| crystal | symmetry | case | functional | energy of substitution [eV] |
|---|---|---|---|---|
| scheelite-type CaMoO4 | I41/a | Ta substituting for Mo, 1 in 8 | r2SCAN meta-GGA | 0.0 |